First-principles data

crystal & case & theory & remark & q(E$_F$ = E$_{VBM}$), In$_{0.5}$Ga$_{0.5}$As [e] & q(E$_F$ = E$_{CBM}$), In$_{0.5}$Ga$_{0.5}$As [e] \\
\hline
Ga dangling bond (backed by two As and one O) with Si in place of the Ga near the interface of Al2O3 on cation-terminated In0.5Ga0.5As(001) & depth 0.4 Å in In$_{0.5}$Ga$_{0.5}$As from interface 1, upper cation-terminated In$_{0.5}$Ga$_{0.5}$As(001)/Al$_2$O$_3$ interface & hybrid DFT (HSE06) & one site in one model; shallow levels aren't counted; the defect moves or rebonds away from this site & 2 & 0.00 \\